Calculated properties

Calculations on NbSeBr3 (P2/c) with r2SCAN+rVV10 yield a density of 4.83 g/cm³, an energy relative to competing phases of -2 meV/atom and a cohesive energy E<sub>c</sub> of 3.77 eV/atom.
With r²SCAN, we obtain for GeNTi<sub>2</sub> (P6<sub>3</sub>/mmc) a density of 5.94 g/cm³, an energy relative to competing phases of 24 meV/atom, a cohesive energy E<sub>c</sub> of 5.81 eV/atom and a Fermi-level density of states of 0.50 per eV per atom.
Calculations on KInTe2 (I4/mcm) with r2SCAN+rVV10 yield a density of 4.99 g/cm³, an energy relative to competing phases of -91 meV/atom and a cohesive energy E<sub>c</sub> of 3.01 eV/atom.
Calculations on K<sub>2</sub>Te<sub>2</sub>Zn (Ibam) with r²SCAN yield a density of 3.71 g/cm³ and a cohesive energy E<sub>c</sub> of 2.59 eV/atom.
With r2SCAN+rVV10, we obtain for MgSb2Se2S2 (R-3m) a density of 4.86 g/cm³ and a cohesive energy E<sub>c</sub> of 3.35 eV/atom.
Calculations on C14 SrMg2 (P63/mmc) with r²SCAN yield a density of 2.40 g/cm³, an energy relative to competing phases of -40 meV/atom, a cohesive energy E<sub>c</sub> of 1.85 eV/atom and a Fermi-level density of states of 0.67 per eV per atom.
Calculations on SiTc (P-6m2) with r²SCAN yield a density of 7.49 g/cm³, an energy relative to competing phases of 24 meV/atom, a cohesive energy E<sub>c</sub> of 5.96 eV/atom and a Fermi-level density of states of 0.28 per eV per atom. As measured, SiTc (P213) has a density of 7.848 g/cm³ (X-ray).
With r²SCAN, we obtain for AlMn<sub>4</sub>Si<sub>3</sub> (R3) a density of 5.57 g/cm³, an energy relative to competing phases of 55 meV/atom, a cohesive energy E<sub>c</sub> of 4.11 eV/atom and a Fermi-level density of states of 0.34 per eV per atom.
Calculations on InSb2SeS3Cl (P2/m) with r2SCAN+rVV10 yield a density of 5.06 g/cm³ and a cohesive energy E<sub>c</sub> of 3.25 eV/atom.
With r²SCAN, we obtain for Bi3Rh3O11 (Pmn21) a density of 8.67 g/cm³, an energy relative to competing phases of 145 meV/atom, a cohesive energy E<sub>c</sub> of 4.16 eV/atom and a Fermi-level density of states of 0.23 per eV per atom.
With r²SCAN, we obtain for KRuH3 (P63/mmc) a density of 3.44 g/cm³ and a cohesive energy E<sub>c</sub> of 2.98 eV/atom.
Calculations on ZnCN2 (Cmc21) with r²SCAN yield a density of 3.35 g/cm³, an energy relative to competing phases of 14 meV/atom and a cohesive energy E<sub>c</sub> of 4.80 eV/atom.